DFT results

Crystal & Symmetry & Case & Functional & Remark & Result \\
\hline
RhSi & Pnma & I diffusing interstitially, I replacing Si by kick-out at equilibrium, rate-limiting saddle for [010] diffusion, I first shell 5 Rh + 4 Si, Rh and Si host atoms displaced off ideal sites & r2SCAN & rough, from a coarse k-mesh & relaxation volume ΔV$_{rel}$ 34.1 Å³ \\
an O vacancy near the interface of amorphous La2O3 on amorphous HfO2 & - & 0.4 Å into the amorphous HfO2 from interface 2, at a site bonded to 3 Hf + 1 La & TASK & one site in one model; a metastable level in HSE06; not converged with the cell's size; the same calculation in HSE06 missed its lab check & (+1/0) charge transition level above the a-La$_2$O$_3$ VBM 2.96 eV \\